## missing O atom with H added, near the boundary of amorphous HfO2 on amorphous In3GaZn2O8, within non-crystalline In3GaZn2O8, 0.5 Å from interface no. 2
hybrid DFT (HSE06) results
remark: one site in one model; the defect moves or rebonds away from this site; a lower structure may be missing; the passivant doesn't stay bonded at the defect; includes a wider rearrangement of the stack; not checked against measurements
reaction energy of passivation with H2 as the atomic reservoir, E_F at midgap of amorphous In3GaZn2O8 (negative if exothermic): -1.43 eV

## amorphous 1:1:2 indium-gallium-zinc oxide, Zn atom (bonded to 3 O; to 4 O without the defect; 1.66 Å from the defect) at an O vacancy (charge 0; the missing O was bonded to 2 In and 2 Zn; nearest metals Zn at 1.7 Å, In at 1.7 Å, In at 2.3 Å, Zn at 3.0 Å and Ga at 3.5 Å)
LAK on r2SCAN geometries results
remark: such values missed their lab check; a learned potential made the glass; the structure isn't a minimum in HSE06
QCC C_Q for Zn-67: 6.9 MHz

## CH3 on Mo(110) precovered with 1.7 ethylbenzene molecules per nm², 1.75 nm² cell, PhEt: ethylbenzene
r2SCAN+rVV10//rev-vdW-DF2 results
remark: the same calculation in rev-vdW-DF2 missed its lab check on clean surfaces; the search may have missed a lower arrangement of the layer
adsorption energy (negative values indicate binding): -2.58 eV

## single gas-phase pair of neutral Al and Te atoms, lowest-lying state found, unrestricted orbitals
scalar-relativistic r2SCAN results
⟨S²⟩ value at R = 0.2 Å: 0.75
⟨S²⟩ value at R = 0.25 Å: 0.75
⟨S²⟩ value at R = 0.3 Å: 0.75
⟨S²⟩ value at R = 0.35 Å: 0.75
⟨S²⟩ value at R = 0.4 Å: 3.76
⟨S²⟩ value at R = 0.45 Å: 3.76

## amorphous 1:1:4 indium-gallium-zinc oxide, Ga atom (neighbours O at 1.86, 1.86 and 1.87 Å; H at 1.53 Å; nearest metal Zn at 2.88 Å; 1.53 Å from the defect) at interstitial H (charge -1; as H on metal; nearest metals Ga at 1.5 Å, Ga at 2.3 Å, Zn at 2.5 Å, Zn at 3.0 Å and Ga at 3.1 Å)
DFT (r2SCAN) results
remark: not checked against measurements; a learned potential made the glass; usually not the lowest form at this charge; without the cell's charged background, about 0.2 eV higher per unit of positive charge; with the core hole its sign may differ
initial-state gallium 1s core-electron binding energy minus its mean value in the film without defects: -0.23 eV
Ga 1s binding energy shift without final-state effects, relative to the same atom in the absence of the defect: -0.57 eV

## (001) MgO/CaO superlattice in the rock-salt structure, repeating sequence of 2 then 2 cation planes, unstressed cell
DFT (PBEsol) results
remark: not checked against measurements
energy relative to 0.5 rock-salt MgO + 0.5 rock-salt CaO: 194.4 meV per formula unit

## one Zn atom on free-standing graphene with a Stone-Wales defect
RPBE on r2SCAN+rVV10 geometries results
remark: not checked against measurements
out-of-plane migration barrier through the layer from the landing site: 6.26 eV

## 3C-SiC (F-43m) with N on 1.56% of the C sites (7.6×10²⁰ cm⁻³), periodic array of neutral dopants, at the undoped r2SCAN lattice
DFT (r2SCAN) results
remark: the same calculation in HSE06 missed its lab check
Δm*_opt/m*_opt due to SOC (rigid-band undoped host, same electron count): 0.0 %

## interstitial Na in amorphous TiSi2O6, charge +1 e, most stable site in each amorphous cell, cell-averaged
DFT (r2SCAN) results
remark: a learned potential made the glass
Na Bader charge: 0.92 e
net magnetic moment (spin): 0 μB

## a-Ga2O3, Ga atom (neighbours O at 1.87, 1.93 and 1.96 Å; nearest metal Ga at 3.16 Å; 1.71 Å from the defect) with the most spin in its sphere at an O vacancy (charge +1; the missing O was bonded to 3 Ga; nearest metals Ga at 1.7 Å, Ga at 2.5 Å, Ga at 2.6 Å, Ga at 3.6 Å and Ga at 3.6 Å)
LAK on r2SCAN geometries results
remark: not checked against measurements; a learned potential made the glass; the isotropic part lacks core polarization; this form is never the stable one in HSE06
A_iso(⁶⁹Ga): 4479 MHz
⁶⁹Ga hyperfine tensor eigenvalue closest to zero: 4399 MHz
⁶⁹Ga hyperfine coupling A_yy (intermediate-magnitude principal value): 4399 MHz
principal ⁶⁹Ga HFCC (largest in magnitude): 4639 MHz

## gaseous trisilane (Si3H8), Si atom (bonded to 2 H and 2 Si), one molecule in free space
r2SCAN ΔSCF on r2SCAN+rVV10 geometries results
Si 2p3/2 photoelectron peak position on a vacuum-referenced binding-energy scale calibrated with one experimental line: 106.17 eV
E_B(Si 2p3/2) − E_B(Si 2p3/2 of Si bonded to 4 H in gas-phase SiH4): -0.93 eV
Si 2p3/2 BE shift, initial-state part (reference: Si bonded to 4 H in gas-phase SiH4): 0.04 eV
core-hole screening part of the Si 2p3/2 CLS relative to Si coordinated to 4 H in an isolated SiH4 molecule: -0.97 eV

## gas-phase ligand exchange SiH(N(CH3)2)3 + AlH3 → SiH2(N(CH3)2)2 + AlH2(N(CH3)2)
r2SCAN-D4//ωB97X-D3(BJ) results
remark: not checked against measurements; the saddle lies below the separated products
enthalpy barrier at 298 K with respect to the free reactants on the singlet potential energy surface: -66.1 kJ mol⁻¹

## gas-phase reaction Sb(vinyl)Cl2 → SbCl2 + vinyl
a collision-limit estimate on ωB97M-V//PBE0-D3(BJ) results
remark: not checked against measurements
log10 k_∞ (s⁻¹), upper bound, 200 °C: -11.2
log10 k_∞ (s⁻¹), upper bound, 300 °C: -6.0
log10 k_∞ (s⁻¹), upper bound, 400 °C: -2.3

## α-cristobalite SiO2(101) with 4.9 single silanols per nm², band of the C-H stretch of CH bonded to two C and Ru (4 modes per cell) at the reacting site after the step O-H* + Ru(EtCp)(dmpd) → O-Ru(EtCp)* + Hdmpd (dmpd = 2,4-dimethylpentadienyl), 1.6 nm² cell
DFT (PBEsol) results
remark: such values missed their lab check in r2SCAN+rVV10; the product may have lower forms
harmonic band position averaged over modes with intensities as weights: 3122 cm^-1

## TaN [#225], brittle cleavage parallel to the (100) crystallographic plane, cleaved between atomic layers 2.20 Å apart, each surface terminated by both Ta and N
RPBE on rescaled r2SCAN geometries results
remark: not checked against measurements; may be of another magnetic state; in r2SCAN the structure is unstable, or nearly so, even before it's strained
ideal work of separation W_sep to create two unrelaxed surfaces: 2.93 J/m2
peak cohesive stress in unrelaxed cleavage, approximated by the stress at r2SCAN's peak-stress opening: 31.5 GPa

## the fcc Rh(111) / Os2Al3-type Ru2Al3(110) junction, listed from the bottom up, matched at 15:3 surface cells, strained by up to 1.5%, each crystal's close-packed rows turned from the last one's by 25°
PBEsol + Landauer transport results
remark: the same calculation in r2SCAN missed its lab check on sharp joins of pure metals; an idealized interface
RA: 1.84 fΩ m²
⟨R⟩ for electrons impinging from the bottom Rh lead: 85.0 %
mean electron reflection probability for incidence from the upper Ru2Al3: 36.7 %
Landauer G/A: 0.3306 ×10¹⁵ S/m²

## hydroxylated monoclinic HfO2 (-111) facet with 2.3 terminal OH and 2.3 μ-OH groups per nm², I atom (in HfI3; bonded to Hf, and to Hf of the surface; one of 2 alike) of reacted HfI4 (split into HfI3 (on Hf and O) and I (on Hf)), surface concentration Γ = 0.76 nm⁻²
r2SCAN on r2SCAN+rVV10 geometries results
remark: other products may be lower
ground-state Bader charge of I: -0.56 e
Q_Bader of I (final state, incl. core-hole charge): 0.10 e
increase in the adsorbate's Bader electron population with the core hole (an overestimate of the charge transfer): 0.21

## 3C-SiC, vacancy on the C sublattice adjacent to an O atom occupying a C lattice site, in the most stable geometry along its diffusion pathway
hybrid DFT (HSE06) results
remark: a rival form or path lies close; not checked against measurements
relaxation volume for q = +2, E_F at the VBM: -2.0 Å3
charge-state +2 relaxation volume, Fermi level pinned to the conduction band edge: -2.8 Å3

## splitting of cyclo[CH(SiH2)CHCHCHCH] into cyclo[CH(SiH)CHCHCHCH] and atomic hydrogen on silicon-terminated PtSi(011) (all species adsorbed, axes b < a < c)
rev-vdW-DF2 results
remark: this method missed its lab check; the barrier may be too low, as DFT didn't follow the whole path
forward activation barrier from the adsorbed reactant: 0.75 eV

## adlayer of CuCp on Al-terminated θ-CuAl2(001), slab cell with a surface area of 1.83 nm²
r2SCAN+rVV10//rev-vdW-DF2 results
remark: not checked against measurements; lies above a mixture of thinner and denser layers in rev-vdW-DF2
mean formation energy per adsorbate at 1.1 per nm², against Cu(s), CH4(g) and H2(g): 5.97 eV
mean formation energy per adsorbate at 2.2 per nm², against Cu(s), CH4(g) and H2(g): 6.02 eV

## bare α-Al2O3(0001), Zn atom (bonded to 2 C, and to O and Al of the surface) of intact adsorbed ZnEt2, coverage 0.73 per nm²
HSE06 ΔSCF on r2SCAN+rVV10 geometries results
remark: not checked against measurements; at best metastable, as a reacted form is lower
core-level Zn 2p3/2 binding-energy shift (relative to Zn bonded to 2 C in gaseous ZnEt2): -0.62 eV

## N(CH3)2_ad → CH3NCH2_ad + H_ad on Al-terminated γ-TiAl (110)
r2SCAN+rVV10//rev-vdW-DF2 results
remark: the same calculation in rev-vdW-DF2 missed its lab check; the slab's lower magnetic state isn't used
forward activation barrier from the adsorbed reactant: 1.27 eV

## substitutional S at a top-layer Si site of the Si-terminated CoSi2(111) surface
BEEF-vdW on rescaled rev-vdW-DF2 geometries results
remark: the same calculation in rev-vdW-DF2 missed its lab check on pure metals; the thin clean slab is slightly more stable with its upper planes slid
ΔE for host + H2S(g) → host with S replacing one Si + H2(g) + Si(s): -0.73 eV
energy of segregation from the corresponding site 6.1 Å deep to this site (negative if favorable): -1.81 eV

## near-interfacial V_O defect with one H atom added, a-SiO2 on a-InGaZnO4, model #2, within non-crystalline SiO2, 0.5 Å from interface no. 2
hybrid DFT (HSE06) results
remark: one site in one model; includes a wider rearrangement of the stack; the passivant doesn't stay bonded at the defect; binding against interstitial H probably comes from the glass's unlike sites, not an attraction; its depth differs with its charge; not checked against measurements
H binding energy relative to interstitial H 5.0 Å into a-SiO2, positive if bound, E_F at midgap of a-InGaZnO4: 0.81 eV